Calculated properties

GaAlSb2 in R3m; r²SCAN, averaged at 300 K, over all directions; direction-averaged hole mass 0.33 m₀
Tb2CaS4 in I-42d; r²SCAN, without spin-orbit coupling, averaged at 300 K, over all directions; direction-averaged hole mass 0.96 m₀
TiBaF6 in Fm-3m; r²SCAN+U+rVV10, without spin-orbit coupling, averaged at 300 K, over all directions; direction-averaged hole mass 14.02 m₀
GaAgTe2 in I-42d; r²SCAN, averaged at 300 K, over all directions; direction-averaged hole mass 0.41 m₀